Calculated properties

At the PBEsol on r2SCAN+rVV10 geometries level, a slab model of the tetragonal Hf$_{0.5}$Zr$_{0.5}$O$_2$ (110) surface (P42/nmc, free-standing, 6 cation layers) (indexed using lattice parameters 3.6, 3.6 and 5.2 Å, Hf planes alternating with Zr planes, 1 exchange(s) of type O → 2 F per 26 Å² on each of the two surfaces) (remark: not checked against measurements; it may have no barrier to the lower form; only metastable) shows a surface energy (mean of both faces, relative to the crystal and free HF and H2O at 0 K) of 0.33 J/m², an energy relative to the bulk monoclinic (P21/c) phase and free HF and H2O at 0 K of 195.6 meV per cation, an energy change from the bare film (per O replaced by 2 F, taking up HF and giving off H2O, negative if favorable) of -2.515 eV and a magnitude of the difference between its faces' vacuum levels of 0.05 eV.
According to LDA on r2SCAN+rVV10 geometries, an unsupported 8-cation-layer (011) slab cleaved from ferroelectric o-ZrO$_2$ (Pca21) (P$_s$ along c, 1 × (Cl⁻ on the + face, H⁺ on the − face) adsorbed per cell of area 38 Å²) (remark: not checked against measurements) has a surface energy (mean of both faces, relative to the crystal and free HCl at 0 K) of 1.14 J/m², an energy relative to the bulk monoclinic (P21/c) phase and free HCl at 0 K of 377.0 meV per cation and an energy of the crystal that it was cut from relative to the bulk monoclinic (P21/c) phase of 40.1 meV per cation.
According to DFT-PBEsol, the (331) surface of Ir (Fm-3m) (unreconstructed, vicinal to (111)) (remark: not checked against measurements) has a surface energy of 3.16 J/m².
According to r2SCAN on r2SCAN+rVV10 geometries, an isolated slab with 8 metal-atom layers built from bulk antipolar Pbca HfO$_2$ in the (210) orientation (orientation given in the axes of a 10.0 × 5.2 × 5.0 Å cell, both faces clean) (remark: not checked against measurements) has a surface energy (mean of both faces) of 1.80 J/m², an energy relative to the bulk monoclinic (P21/c) phase of 556.3 meV per cation, an energy of the crystal that it was cut from relative to the bulk monoclinic (P21/c) phase of 44.1 meV per cation and a magnitude of the difference between its faces' vacuum levels of 0.00 eV.